| Formula | Symmetry | System | Functional | Remark | Result |
|---|---|---|---|---|---|
| isolated slab with 8 metal-atom layers built from bulk ferroelectric Pca21 HfO₂ in the (011) orientation | - | polarization axis c, -1.5% applied biaxial strain, 1 OH⁻ bound to the positively poled surface and as many H⁺ to the negatively poled one per 36 Å² cell | r²SCAN+rVV10 | not checked against measurements; sensitive to the arrangement of H; the k-mesh can miss a band edge | electron affinity (from the bulk band edge, polarization's positive face) 2.31 eV; electron affinity (from the bulk band edge, polarization's negative face) 1.36 eV |
| amorphous Al2O3 with 7.2 OH per nm² | - | reaction Mo(CO)6 → Mo(CO)5* + CO at a full inhibitor layer of butylamine (bound by BuNH2 + OH* → C4H10N* + H2O; 3.6 per nm²), less one molecule per cell,, 1.11 nm² cell | rev-vdW-DF2//r²SCAN+rVV10 | not checked against measurements; one patch of a glass that a learned potential made; the separated products may be too high; the slab has a lower form | reaction energy (from the separated reactants to the separated products) 0.89 eV |
| amorphous oxide of Ga and Zn in the atomic ratio 5:1 | - | O atom (bonded to 4 Ga; 3.58 Å from the defect) at an O vacancy holding one H (charge -1; as H on metal; the missing O was bonded to 2 Ga and 1 Zn; nearest metals Ga at 1.2 Å, Ga at 1.8 Å, Zn at 2.5 Å, Ga at 3.3 Å and Ga at 3.3 Å) | LAK on r²SCAN geometries | such values missed their lab check; a learned potential made the glass; metals trap two of the electrons, and in HSE06 such forms are almost never as stable as charge +1; the sign means little, as η is near 1 | quadrupole coupling C_Q of ¹⁷O 1.28 MHz |
| amorphous In-Zn oxide (In:Zn = 1:2) | - | O atom (bonded to 2 In and 2 Zn at 1.94 to 2.24 Å), defect-free, quenched sample 1 | r²SCAN with semicore states | such values missed their lab check; a learned potential made the glass | quadrupole coupling C_Q of ¹⁷O 1.31 MHz |
| β-Si₃N₄(0001) with surface group densities of 6.0 nm⁻² (OH) and 6.0 nm⁻² (NH) | - | reaction O-H* + MoCp2H2 → O-MoH(C5H5)2* + H2 (MoCp2H2 = bis(cyclopentadienyl)dihydridomolybdenum), 1.50 nm² surface unit cell, gas-phase pressure of 10 Pa | transition-state theory on HSE06-D3(BJ)//r²SCAN+rVV10 | r2SCAN+rVV10 missed its lab check on sticking probabilities; the slab has a lower form; with estimated vibrations | Arrhenius activation energy of the reaction from the adsorbed state (250 °C) 1.75 eV; log10 of the rate constant of the reaction from the adsorbed state in s⁻¹ (250 °C) -3.6; log10 of the reverse rate constant in s⁻¹ (250 °C) -0.9; log10 of the reaction probability per collision (250 °C) -13.1 |
| Ga-doped polar orthorhombic ZrO₂ (Pca2₁) with Ga on 6.25% of cation sites and charge-compensating vacancies on 1.56% of O sites | - | (001) film, -1% epitaxial strain, one Zr₃₀Ga₂O₆₃ SQS supercell | r²SCAN+rVV10 | - | mean Bader charge of Ga 2.01 e; mean Bader charge of Zr 2.69 e; mean Bader charge of O -1.34 e |
| gas-phase dissociative electron attachment e⁻ + HfMeF → HfF⁻ + CH3 | - | - | PBE0-D3(BJ)//ωB97X-D3(BJ) | not checked against measurements; the spin-orbit correction may lower a closed shell slightly too much | thermochemical threshold energy at 0 K 2.67 eV |
| O-precovered Ru(0001) (0.25 ML, hcp sites, 2×2) | - | B atom (bonded to 3 C, and to O of the surface) of intact adsorbed BMe3, 0.99 nm⁻² coverage | r²SCAN ΔSCF on r²SCAN+rVV10 geometries | its lab check passed, but had no case like this | core-level B 1s binding energy (from the Fermi level, calibrated to one measured line) 188.14 eV |
| pseudomorphic Re/Rh(100) | - | - | rev-vdW-DF2 | the same calculation in r2SCAN+rVV10 missed its lab check on wetting | energy per atom to add monolayer 1 from the unstrained bulk metal (negative if it wets) 0.57 eV; energy per atom to add monolayer 2 from the unstrained bulk metal 0.03 eV; energy per atom to add monolayer 3 from the unstrained bulk metal -0.01 eV; change in surface energy from the first monolayer, against the bulk metal 1.25 J/m²; binding energy per atom of the first monolayer against free atoms (positive if bound) 7.52 eV; energy per atom to bury the first monolayer under the substrate's top layer -1.08 eV |
| 4H-SiC | P6₃mc | chromium incorporated on the silicon sublattice, Si_k site, net magnetic moment 2 μB when the charge is 0 and 3 μB when it is -1 | hybrid DFT (HSE06) | such barriers missed their lab check, and real ones can be far lower | Marcus capture barrier (electron capture at charge 0) 0.09 eV; Marcus capture barrier (hole capture at charge -1) 2.41 eV |
| luzonite AlGa₃As₄ | - | zinc incorporated on the aluminum sublattice, chemically ordered alloy | DD-RSH-CAM + a hydrogenic model with r²SCAN's band mass | this method missed its lab check | transition level above valence band (0/-1) 0.04 eV; transition level below conduction band (0/-1) 1.84 eV |
| Ir(111)/Si-terminated 3C-SiC(111) coincidence interface containing Cl | - | area per solute 0.77 nm², supercell with 4:3 surface cells, rotation angle 30°, in-plane strains in SiC of 1.9% and 1.9% | DFT-PBEsol | not checked against measurements; an idealized interface, with no sites tried inside the SiC | segregation energy from a substitutional site in bulk Ir (negative if bound) (most stable site) -1.74 eV |
| silicon nitride wet-etch step in which aqueous H₃O⁺ breaks the Si-N bond of the model cluster Si(NH₂)F₂-NHSiH₃ by acid hydrolysis | - | 1 M etchant, 3 more waters treated explicitly, associative channel | DLPNO-CCSD(T)/CBS//B3LYP-D4 plus ωB97M-V/SMD solvation | this method missed its lab check | Gibbs energy of the reactant complex relative to the separated reactants (25 °C) 28.8 kJ/mol; Gibbs energy of the first transition state relative to the separated reactants (Si-O forms, 25 °C) 35.1 kJ/mol; Gibbs energy of the first intermediate relative to the separated reactants (adduct, 25 °C) -8.0 kJ/mol; Gibbs energy of the second intermediate relative to the separated reactants (adduct, 25 °C) -4.6 kJ/mol; Gibbs energy of the third transition state relative to the separated reactants (2 H transfers, 25 °C) 3.7 kJ/mol; Gibbs energy of the third intermediate relative to the separated reactants (adduct, 25 °C) -39.2 kJ/mol |
| gaseous TiF4(CO)⁻ | - | doublet, anion of: carbonyltetrafluorotitanium | ωB97X-D3(BJ) | - | Hirshfeld charge on the Ti atom 0.40 e; least positive Hirshfeld charge on one F atom -0.37 e; most positive Hirshfeld charge on one F atom -0.36 e; Hirshfeld charge on the carbonyl ligand 0.05 e; Hirshfeld spin population on the Ti atom 0.90; lowest Hirshfeld spin population on one F atom 0.02 |
| InF3(01-12) | - | top In atom (originally bonded to 6 F) carrying 1 TMEDA (TMEDA = tetramethylethylenediamine), 1.17 nm² cell | r²SCAN+rVV10 | - | Bader charge of the In atom 2.16 e; total Bader charge of the ligands 0.39 e; outward displacement of the In atom 0.16 Å; length of the In atom's shortest bond to the surface 2.06 Å; number of the In atom's remaining bonds to the surface 5 |
| CH₃CH* → CH₃* + CH* on Si-terminated tetragonal MoSi₂(112) | - | - | RPBE//rev-vdW-DF2 | - | activation barrier from the adsorbed reactant 1.83 eV |
| TiN(111), with a full layer of O in the places of the next N, and H on one O in three | - | O atom (bonded to Ru, and to Ti of the surface; one of 2 alike) of intact adsorbed RuO4, coverage 1.08 per nm² | RPBE ΔSCF on r²SCAN+rVV10 geometries | not checked against measurements; an idealized termination; partly dissociated, with a bond stretched by over 18%; a bond of the surface opens | core-level O 1s binding-energy shift (relative to O bonded to Ru in gaseous RuO4, after adding the adsorbate-free surface's work function) -5.85 eV |
| pair of neutral B and S atoms in vacuum | - | lowest state found, E(AB) − E(A) − E(B) | scalar-relativistic r²SCAN | not checked against measurements | interaction energy (0.3 Å apart) 880.8 eV; interaction energy (0.35 Å apart) 614.3 eV; interaction energy (0.4 Å apart) 437.8 eV; interaction energy (0.45 Å apart) 319.1 eV; interaction energy (0.5 Å apart) 238.0 eV; interaction energy (0.6 Å apart) 141.9 eV |
| gaseous TaF5(NH3) | - | name: amminepentafluorotantalum | ωB97X-D3(BJ) | - | Hirshfeld charge on the Ta atom 0.87 e; least positive Hirshfeld charge on one F atom -0.24 e; most positive Hirshfeld charge on one F atom -0.20 e; Hirshfeld charge on the ammine ligand 0.31 e |
| gas-phase reaction [Hf(NCO)4]2 → 2 Hf(NCO)4 | - | - | ωB97M(2)//PBE0-D3(BJ) | not checked against measurements | dissociation enthalpy at 298 K 114.4 kJ/mol |
| α-cristobalite SiO2(101) with 4.9 single silanols per nm² | - | ordered monolayer of the silanetriol C11H24O3Si (O-H* + R-Si(OH)3 → O-Si(OH)2R* + H2O, R = undec-10-enyl), 4.9 molecules per nm², 2 per cell | rev-vdW-DF2 | this kind of calculation missed its lab check; such changes were mostly too negative; the silanes aren't cross-linked | change in work function on coating (the step in the vacuum level, with no band bending) 0.26 eV |
| a-InGaZnO₄ | - | O atom (bonded to 1 In, 1 Ga and 1 Zn at 1.86 to 2.02 Å), no defects, quench #2 | LAK on r²SCAN geometries | such values missed their lab check; a learned potential made the glass | quadrupole coupling C_Q of ¹⁷O 4.72 MHz |
| delafossite PdCoO₂ | R-3m | r2SCAN-relaxed structure | DFT (r2SCAN) | - | mean Fermi velocity 6.77 ×10⁵ m/s |
| gas-phase ion-pair formation e⁻ + AsH2(OEt) → AsH2⁻ + OEt⁺ (rearranged) + e⁻ | - | - | CCSD(T)//ωB97X-D3(BJ) | not checked against measurements | thermochemical threshold energy at 0 K 7.97 eV |